- BaPd2Sb2 (I4/mmm): r²SCAN+rVV10 fraction of incident solar radiation absorbed by a flat surface 48 %, −ε1/ε2 at 532 nm 0.11, optical reflectivity at a wavelength of 532 nm 50 %, T_vis (daylight, 10 nm thick film) 37 %, polarization contrast in reflectance at 532 nm 20 points
- BaCu2Sb2 (P4/nmm): r²SCAN+rVV10 fraction of incident solar radiation absorbed by a flat surface 49 %, −ε1/ε2 at 633 nm 0.00, optical reflectivity at a wavelength of 633 nm 34 %, T_vis (daylight, 10 nm thick film) 34 %, polarization contrast in reflectance at 633 nm 9 points, second-highest principal plasma energy divided by the highest 1
- In3Te (Pm-3m): r²SCAN+rVV10 fraction of incident solar radiation absorbed by a flat surface 33 %, −ε1/ε2 at 532 nm 0.28, optical reflectivity at a wavelength of 532 nm 62 %, T_vis (daylight, 10 nm thick film) 18 %
- HfCu4Be (R3m): DFT-r2SCAN fraction of incident solar radiation absorbed by a flat surface 35 %, −ε1/ε2 at 800 nm 0.00, optical reflectivity at a wavelength of 800 nm 69 %, T_vis (daylight, 10 nm thick film) 16 %